Calculated properties

## SnSiO4 [P21], -1% biaxial strain in the (010) plane
PBE0@PBE results
calculated smallest direct gap: 5.146 eV

## fluorite-type PtSn2 [Fm-3m, cubic]
DFT (LDA) results
density of states within about 0.2 eV of the Fermi level: 0.341 states/eV per atom
shear modulus (Hill average): 27.96 GPa
Young's modulus (Hill average): 77.55 GPa
elastic constant C11: 159.8 GPa
elastic constant C12: 91.41 GPa
elastic constant C44: 24.42 GPa

## L12 Ni3Mn [Pm-3m, cubic], -0.5% biaxial strain in the (111) plane
DFT-PBEsol results
magnetic moment: 1.12 μB/atom
experimental value: unstrained Ni0.75Mn0.25 (Pm-3m): saturation moment per atom 1.02 μB (atomically ordered)

## Ag1 Cs4 F5 [C2/m, monoclinic]
DFT-PBE results
density: 4.113 g/cm³
mean distance to the nearest neighbour: 2.581 Å
lattice constant a: 15.13 Å
lattice constant b: 4.433 Å
lattice constant c: 10.55 Å
β of the conventional cell: 123.0 °

## CuSn4 [Ccce]
DFT-PBE results
longest distance from Sn to its first shell of neighbours: 3.359 Å

## Nb1 Pt1 S4 [C2/m, monoclinic], at 3 GPa
DFT-HSE06 results
calculated band gap: 1.20 eV

## Bi1 O6 Pb2 Sc1 [P4/mmm, tetragonal]
DFT (LDA) results
volume: 13.8 Å³/atom

## Au5 Ba1 [P6/mmm, hexagonal]
MACE-MPA-0 (machine-learned potential) results
formation energy: -0.44 eV/atom

## O6 Pb1 Sc2 Sn1 [R-3, rhombohedral]
DFT (LDA) results
remark: without LO-TO splitting
highest zone-center phonon: 680 cm-1

## beta-Si3N4 [P63/m], started as P63/m
DFT-PBEsol results
energy relative to the P31c structure: -0.56 meV/atom

## As2 In3 P1 [C2, monoclinic], C2 order with 56% unlike pairs
DFT-PBE results
energy relative to the C2 order with 50% unlike pairs: 0.877 meV/atom

## phosphorus [Cmce, orthorhombic], at 1 GPa
r2SCAN+D3(BJ) results
remark: doubtful: it relaxed to a cell whose proportions differ from the given one's by over 8%
density of states within about 0.2 eV of the Fermi level: 0.019 states/eV per atom

## zinc silicon nitride [P-6m2, hexagonal]
PBE+D3(BJ) results
remark: without LO-TO splitting
highest zone-center phonon: 720 cm-1

## As3 Nb5 P3 Ta1 [Cm, monoclinic]
PET-OMat-S (machine-learned potential) results
volume: 17.0 Å³/atom

## Ga3 In1 P4 [R3m, rhombohedral], +0.8% biaxial strain in the (11-20) plane
DFT-PBE results
electron effective mass: 0.10 m_e

## Si2GeSn [P3m1], +3% biaxial strain in the (0001) plane
PET-OMAD-S (machine-learned potential) results
remark: without LO-TO splitting
highest zone-center phonon: 361 cm-1

## Sb3 Y5 [P63/mcm, hexagonal], +2% uniaxial strain along [1-100]
PET-MAD-S 1.6 (machine-learned potential) results
volume: 27.9 Å³/atom

## Nb1 O8 Zr3 [P-4m2, tetragonal], at 4.5 GPa
DFT-PBEsol results
change in volume: -2.175 %

## Ruddlesden–Popper Li2SrNb2O7 [I4/mmm, tetragonal], -2% biaxial strain in the (001) plane
DFT-r2SCAN results
calculated smallest direct gap: 2.439 eV

## WMoS3Te [P3m1], +1.5% shear strain between [1-100] and [0001]
PBE0@PBE results
calculated smallest direct gap: 2.471 eV

## stannite copper manganese tin sulfide, +2.25% biaxial strain in the (001) plane
DFT-PBEsol results
lattice constant a: 5.550 Å
lattice constant c: 10.37 Å
density: 4.459 g/cm³
mean distance to the nearest neighbour: 2.324 Å
shortest distance from S to its first shell of neighbours: 2.294 Å
longest distance from S to its first shell of neighbours: 2.463 Å
experimental value: unstrained Cu2MnSnS4 (tetragonal, I-42m): a = 5.548 Å, density 4.32 g/cm³ (X-ray density)

## Ge1 Ta1 [F-43m, cubic]
DFT-r2SCAN results
remark: doubtful: the cell is unstable against strain in DFT
elastic constant C11: 110.9 GPa
elastic constant C12: 90.10 GPa
elastic constant C44: -7.37 GPa

## calcium metatantalate [P42/mnm, tetragonal]
HSE06@PBE results
calculated band gap: 4.49 eV
experimental value: CaTa2O6 (phase not stated): band gap 4.0 eV

## Hf1 O6 Pb1 Sr2 [Fm-3m, cubic]
DFT-r2SCAN results
bulk modulus: 153 GPa

## As1 Nb6 Si1 [Pm-3, cubic]
MACE-MPA-0 (machine-learned potential) results
lowest optical phonon at the zone centre (negative if imaginary): 119.7 cm⁻¹

## Ruddlesden-Popper strontium orthostannate [I4/mmm, tetragonal], +2% biaxial strain in the (001) plane
rigid-ion Morse (force field) results
energy relative to the unstrained cell: 7.981 meV/atom
mean in-plane stress, positive in tension: 4.066 GPa

## InGaAsBi [Pmm2], on the lattice of InGaAsSb
PET-OMAD-S (machine-learned potential) results
bulk modulus: 57 GPa

## Ge1 Sb2 Se4 [R3m, rhombohedral]
rev-vdW-DF2 results
formation energy: -0.25 eV/atom

## Mo1 Nb1 Si8 W2 [P2/m, monoclinic], +1.5% biaxial strain in the (010) plane
DFT (LDA) results
longest distance from Mo to its first shell of neighbours: 2.667 Å
strain normal to the (010) plane: -1.127 %

## O6 Ti3 V1 [R3, rhombohedral]
DFT-PBEsol results
formation energy: -2.89 eV/atom

## SiC3 [P-4m2]
GFN1-xTB (tight binding) results
volume: 8.2 Å³/atom

## Br2 Cs1 K1 [P-3m1, trigonal], -0.75% biaxial strain in the (0001) plane
DFT-PBEsol results
volume: 40.2 Å³/atom